We ran HSE06 on r2SCAN geometries on an O atom (of a hydroxyl; neighbours Zn at 1.93 Å (which has 5 O), In at 2.10 Å (6 O); H at 0.973 Å; 0.97 Å from the defect) at interstitial H (charge +1; as a hydroxyl; nearest metals Zn at 2.6 Å, Ga at 2.8 Å, In at 2.8 Å, In at 2.8 Å and Ga at 2.9 Å) in amorphous In-Ga-Zn oxide (In:Ga:Zn = 2:1:3) (remark: such values missed their lab check; a learned potential made the glass; includes a lasting rearrangement of the glass; the sign means little, as η is near 1) and found that its ¹⁷O QCC (C_Q) is 6.58 MHz and its EFG asymmetry parameter η is 0.88. We ran HSE06 on r2SCAN geometries on an O atom (bonded to 2 Ga and 1 Zn; 2.49 Å from the defect) at an O vacancy (charge +2; the missing O was bonded to 3 Ga and 1 Zn; nearest metals Zn at 2.3 Å, Ga at 2.4 Å, Ga at 2.5 Å, Ga at 2.6 Å and Ga at 3.2 Å) in amorphous Ga-Zn-O with Ga:Zn = 5:1 (remark: such values missed their lab check; a learned potential made the glass; includes a lasting rearrangement of the glass) and found that its ¹⁷O QCC (C_Q) is 5.25 MHz. We ran LAK on r2SCAN geometries on an O atom (bonded to 3 In and 1 Ga; 3.38 Å from the defect) at an O vacancy with one H 4.1 Å away (charge -1; as H on metal; the missing O was bonded to 2 Ga and 1 Zn; the metals nearest to the vacant site are In at 2.0 Å, In at 2.1 Å, In at 2.4 Å, Ga at 2.8 Å and Ga at 3.5 Å) in amorphous InGaZnO4 (remark: such values missed their lab check; a learned potential made the glass; it may ionize in a larger cell; metals trap two of the electrons, and in HSE06 such forms are almost never as stable as charge +1) and found that its ¹⁷O QCC (C_Q) is -2.31 MHz. We ran HSE06 on r2SCAN geometries on an O atom (bonded to 3 Ga; 3.84 Å from the defect) at an O vacancy holding one H (charge -1; as H on metal; the missing O was bonded to 1 In and 2 Ga; nearest metals Ga at 1.6 Å, In at 1.7 Å, Ga at 2.2 Å, Ga at 3.3 Å and In at 3.4 Å) in amorphous In-Ga-O with In:Ga = 1:5 (remark: such values missed their lab check; a learned potential made the glass; metals trap two of the electrons, and in HSE06 such forms are almost never as stable as charge +1; includes a lasting rearrangement of the glass) and found that its ¹⁷O QCC (C_Q) is 6.75 MHz. We ran LAK on r2SCAN geometries on an O atom (bonded to 3 In and 1 Ga; 2.68 Å from the defect) at an O vacancy holding two H (charge 0; as two H on metals; the missing O was bonded to 4 In; nearest metals In at 2.1 Å, In at 2.2 Å, In at 2.4 Å, In at 2.6 Å and In at 3.8 Å) in amorphous In-Ga-Zn oxide (In:Ga:Zn = 3:1:1) (remark: such values missed their lab check; a learned potential made the glass; the structure isn't a minimum in HSE06) and found that its ¹⁷O QCC (C_Q) is -3.08 MHz. We ran LAK on r2SCAN geometries on an O atom (bonded to 4 Zn; 3.31 Å from the defect) at an O vacancy holding two H (charge 0; as two H on metals; the missing O was bonded to 4 Zn; nearest metals Zn at 1.7 Å, Zn at 2.0 Å, Zn at 2.1 Å, Zn at 2.6 Å and In at 3.1 Å) in amorphous In-Zn oxide (In:Zn = 1:5) (remark: such values missed their lab check; a learned potential made the glass) and found that its ¹⁷O QCC (C_Q) is 2.46 MHz. We ran r²SCAN on an O atom (bonded to 3 In and 1 Zn; 1.68 Å from the defect) at interstitial H (charge -1; as a hydroxyl; nearest metals In at 2.6 Å, Zn at 2.6 Å, Zn at 2.6 Å, In at 2.7 Å and In at 2.8 Å) in amorphous In-Ga-Zn oxide (In:Ga:Zn = 2:1:2) (remark: such values missed their lab check; a learned potential made the glass; it may ionize in a larger cell; metals trap two of the electrons, and in HSE06 such forms are almost never as stable as charge +1; the sign means little, as η is near 1) and found that its ¹⁷O QCC (C_Q) is -2.52 MHz and its EFG asymmetry parameter η is 0.94. When an O atom (bonded to 1 Ga and 3 Zn; 3.22 Å from the defect) at an O vacancy with one H 2.3 Å away (charge -1; as H on metal; the missing O was bonded to 1 Ga and 3 Zn; the metals nearest to the vacant site are Ga at 1.5 Å, Zn at 1.7 Å, Zn at 1.7 Å, Zn at 2.6 Å and In at 3.4 Å) in amorphous phase of In-Ga-Zn-O with 1:3:6 cation stoichiometry is calculated with r²SCAN (remark: such values missed their lab check; a learned potential made the glass; metals trap two of the electrons, and in HSE06 such forms are almost never as stable as charge +1), the ¹⁷O QCC (C_Q) is -2.06 MHz and the EFG asymmetry parameter η is 0.22. We ran r²SCAN on an O atom (bonded to 2 In and 1 Zn at 1.97 to 2.12 Å) in amorphous In-Zn-O with In:Zn = 1:2 (melt-quench model no. 7, without defects) (remark: such values missed their lab check; a learned potential made the glass) and found that its ¹⁷O QCC (C_Q) is 4.65 MHz and its EFG asymmetry parameter η is 0.42. We ran HSE06 on r2SCAN geometries on an O atom (bonded to 4 Zn at 1.87 to 2.12 Å) in amorphous Ga-Zn-O with Ga:Zn = 1:5 (melt-quench model no. 6, without defects) (remark: such values missed their lab check; a learned potential made the glass) and found that its ¹⁷O QCC (C_Q) is 2.53 MHz. When an O atom (bonded to 4 Zn at 1.94 to 2.03 Å) in amorphous In-Zn oxide (In:Zn = 1:1) (defect-free, quenched sample 6) is calculated with HSE06 on r2SCAN geometries (remark: such values missed their lab check; a learned potential made the glass), the ¹⁷O QCC (C_Q) is 2.95 MHz. When an O atom (bonded to 1 Ga and 2 Zn at 1.85 to 1.91 Å) in amorphous Ga-Zn oxide (Ga:Zn = 1:2) (defect-free, quenched sample 4) is calculated with HSE06 on r2SCAN geometries (remark: such values missed their lab check; a learned potential made the glass), the ¹⁷O QCC (C_Q) is 4.97 MHz. When an O atom (bonded to 2 Ga and 2 Zn at 1.89 to 2.13 Å) in amorphous Ga-Zn oxide (Ga:Zn = 1:1) (defect-free, quenched sample 6) is calculated with r²SCAN (remark: such values missed their lab check; a learned potential made the glass), the ¹⁷O QCC (C_Q) is 2.59 MHz and the EFG asymmetry parameter η is 0.81. We ran LAK on r2SCAN geometries on an O atom (neighbours Ga at 1.85 Å (which has 4 O), In at 2.10 Å (5 O), In at 2.18 Å (6 O); 3.98 Å from the defect) at an O vacancy (charge +2; the missing O was bonded to 3 Ga; nearest metals Ga at 2.0 Å, Ga at 2.2 Å, Ga at 2.3 Å, Ga at 3.2 Å and In at 3.5 Å) in amorphous In-Ga-O with In:Ga = 1:1 (remark: such values missed their lab check; a learned potential made the glass) and found that its ¹⁷O QCC (C_Q) is 6.01 MHz and its EFG asymmetry parameter η is 0.39. When an O atom (bonded to 2 Ga and 1 Zn; 2.64 Å from the defect) at interstitial H (charge -1; as a hydroxyl; nearest metals Ga at 2.4 Å, Ga at 2.4 Å, Ga at 2.6 Å, Ga at 2.9 Å and Ga at 3.0 Å) in amorphous Ga-Zn-O with Ga:Zn = 2:1 is calculated with LAK on r2SCAN geometries (remark: such values missed their lab check; a learned potential made the glass; metals trap two of the electrons; includes a lasting rearrangement of the glass), the ¹⁷O QCC (C_Q) is 4.37 MHz. When an O atom (bonded to 1 In and 2 Ga; to 2 In and 2 Ga without the defect; 2.95 Å from the defect) at an O vacancy (charge +2; the missing O was bonded to 1 In and 2 Ga; nearest metals Ga at 1.9 Å, In at 2.0 Å, Ga at 2.2 Å, In at 2.9 Å and Ga at 3.6 Å) in amorphous phase of In-Ga-Zn-O with 2:3:1 cation stoichiometry is calculated with HSE06 on r2SCAN geometries (remark: such values missed their lab check; a learned potential made the glass; includes a lasting rearrangement of the glass), the ¹⁷O QCC (C_Q) is 4.44 MHz. When an O atom (bonded to 2 In and 1 Zn; 3.17 Å from the defect) at an O vacancy (charge +2; the missing O was bonded to 2 In, 1 Ga and 1 Zn; nearest metals In at 2.1 Å, Ga at 2.4 Å, In at 2.7 Å, Zn at 2.7 Å and In at 3.5 Å) in amorphous phase of In-Ga-Zn-O with 2:1:1 cation stoichiometry is calculated with LAK on r2SCAN geometries (remark: such values missed their lab check; a learned potential made the glass), the ¹⁷O QCC (C_Q) is 5.37 MHz. We ran HSE06 on r2SCAN geometries on an O atom (bonded to 3 In and 1 Ga; 3.46 Å from the defect) at an O vacancy holding two H (charge 0; as two H on metals; the missing O was bonded to 2 Ga and 1 Zn; nearest metals Ga at 1.6 Å, Ga at 2.1 Å, Zn at 2.1 Å, Ga at 3.2 Å and In at 3.5 Å) in amorphous phase of In-Ga-Zn-O with 10:1:1 cation stoichiometry (remark: such values missed their lab check; a learned potential made the glass; includes a lasting rearrangement of the glass) and found that its ¹⁷O QCC (C_Q) is 3.66 MHz. We ran r²SCAN on an O atom (bonded to 2 In and 1 Zn; to 3 In and 1 Zn without the defect; 2.99 Å from the defect) at interstitial H (charge +1; as a hydroxyl; nearest metals Zn at 2.4 Å, In at 2.6 Å, Zn at 2.8 Å, In at 2.9 Å and In at 2.9 Å) in amorphous In-Zn oxide (In:Zn = 2:1) (remark: such values missed their lab check; a learned potential made the glass) and found that its ¹⁷O QCC (C_Q) is 3.46 MHz and its EFG asymmetry parameter η is 0.43. We ran HSE06 on r2SCAN geometries on an O atom (bonded to 2 In and 2 Ga at 1.91 to 2.52 Å) in amorphous In-Ga oxide (In:Ga = 2:1) (defect-free, quenched sample 4) (remark: such values missed their lab check; a learned potential made the glass) and found that its ¹⁷O QCC (C_Q) is 4.13 MHz. We ran r²SCAN on an O atom (bonded to 2 In and 1 Ga at 1.83 to 2.22 Å) in amorphous In-Ga-O with In:Ga = 1:2 (melt-quench model no. 3, without defects) (remark: such values missed their lab check; a learned potential made the glass) and found that its ¹⁷O QCC (C_Q) is 5.41 MHz and its EFG asymmetry parameter η is 0.38. When an O atom (bonded to 2 In and 2 Zn; 2.91 Å from the defect) at an O vacancy with one H 4.4 Å away (charge -1; as H on metal; the missing O was bonded to 3 In; the metals nearest to the vacant site are In at 1.5 Å, In at 2.2 Å, Ga at 2.5 Å, In at 2.7 Å and In at 3.5 Å) in amorphous phase of In-Ga-Zn-O with 3:1:2 cation stoichiometry is calculated with r²SCAN (remark: such values missed their lab check; a learned potential made the glass; it may ionize in a larger cell; metals trap two of the electrons, and in HSE06 such forms are almost never as stable as charge +1; includes a lasting rearrangement of the glass), the ¹⁷O QCC (C_Q) is -2.11 MHz and the EFG asymmetry parameter η is 0.12. We ran HSE06 on r2SCAN geometries on an O atom (bonded to 3 In and 1 Ga; to 2 In, 1 Ga and 1 Zn without the defect; 3.10 Å from the defect) at an O vacancy with one H 4.2 Å away (charge -1; as H on metal; the missing O was bonded to 1 In and 3 Zn; the metals nearest to the vacant site are Ga at 1.5 Å, In at 1.8 Å, Zn at 2.5 Å, Zn at 2.6 Å and Zn at 3.3 Å) in amorphous phase of In-Ga-Zn-O with 1:1:4 cation stoichiometry (remark: such values missed their lab check; a learned potential made the glass; metals trap two of the electrons, and in HSE06 such forms are almost never as stable as charge +1) and found that its ¹⁷O QCC (C_Q) is -3.86 MHz. When an O atom (bonded to 3 In; 3.70 Å from the defect) at interstitial H (charge +1; as a hydroxyl; nearest metals In at 2.6 Å, In at 2.6 Å, In at 2.6 Å, In at 2.7 Å and In at 2.8 Å) in amorphous In2O3 is calculated with r²SCAN (remark: such values missed their lab check; a learned potential made the glass), the ¹⁷O QCC (C_Q) is 4.66 MHz and the EFG asymmetry parameter η is 0.47.